{"compound": "β-Si3N4(0001) surface with 6.0 OH groups and 6.0 NH groups per nm²", "system": "etch step (*N)2(*NH)SiF + H2O(g) → (*N)(*NH)SiF(OH) + *NH (H2O breaking the Si-N back bond (to *N)), 1.50 nm² supercell", "method": "HSE06-D3(BJ)//r2SCAN+rVV10", "remark": "r2SCAN+rVV10 missed its lab check on barriers; a higher saddle may lie on the way; the saddle covers only a later part of the step; the saddle covers only part of the step; the saddle may be that of another motion; the surface is metastable, as it has a lower form", "ΔE‡_rev [eV]": 0.85}